HSE06 run on wurtzite gallium nitride in P6_3mc, V_Ga–Be_Ga pair, charge -2, spin 1, about C1 symmetry, nucleus: Ga with 4 N at 1.92 to 1.97 Å, 1.92 Å from the atom with the most spin (remark: the sign means little, as η is near 1) finished: ⁶⁹Ga quadrupole coupling constant = -13.8 MHz, asymmetry parameter η = 0.91